Computed values

rev-vdW-DF2 predicts that a sheet of Bi2O2ClBr (space group P4mm) (2 layers) has a calculated smallest direct gap of 2.779 eV.